{"formula": "Sr2Mg5Si3", "sg": "P4mm", "xc": "hybrid DFT (HSE06)", "theoretical band gap [eV]": 0.0}
{"formula": "Ca2InGe", "sg": "Amm2", "xc": "DFT (r2SCAN)", "field gradient Vzz (In) [×10²¹ V/m²]": -5.64, "field gradient's asymmetry (In)": 0.14, "quadrupole coupling size (In) [MHz]": 105, "highest NQR line (In) [MHz]": 17.5, "field gradient Vzz (Ge) [×10²¹ V/m²]": -4.04, "field gradient's asymmetry (Ge)": 0.65}